Simulation summary

MnPuGe (space group #194) by r2SCAN meta-GGA => permittivity at 633 nm (ε1) 8.2, permittivity at 633 nm (ε2) 19